* Lu$_{15}$BiO$_{16}$Se$_8$ (120) surface (space group Cm, monoclinic): r²SCAN γ$_{surf}$ 0.73 J/m²
* Zr$_5$RuSb$_2$ (210) surface (space group I4/mcm, tetragonal): r²SCAN γ$_{surf}$ 1.41 J/m²
* Zn16AsSe15 (space group Cm), (010) surface: r²SCAN γ$_{surf}$ 0.38 J/m²
* HfTeSe (0001) surface (space group P3m1, trigonal): r²SCAN+rVV10 γ$_{surf}$ 0.16 J/m²
* CrB-type LaGa (010) surface: r²SCAN+rVV10 γ$_{surf}$ 0.69 J/m²
* Ti8Si (space group C2/m), (100) surface: GGA-PBEsol γ$_{surf}$ 2.09 J/m²
* WAlSi (10$\bar{1}$1) surface (space group P3$_2$12, trigonal): LDA γ$_{surf}$ 2.48 J/m²
* La$_3$YO$_6$ (110) surface (space group Ia$\bar{3}$, cubic): r²SCAN γ$_{surf}$ 0.96 J/m²
* Y3GaN2 (space group P63/mmc), (10-11) surface: r²SCAN+rVV10 γ$_{surf}$ 1.45 J/m²
* YCuSi$_2$ (110) surface (space group Cmcm, orthorhombic): r²SCAN γ$_{surf}$ 1.27 J/m²
* rock-salt CrN (space group Fm-3m), (311) surface: r²SCAN+U γ$_{surf}$ 3.02 J/m²
* Nb$_2$Ir$_2$GeSi (22$\bar{1}$) surface (space group P2$_1$/c, monoclinic): r²SCAN γ$_{surf}$ 2.16 J/m²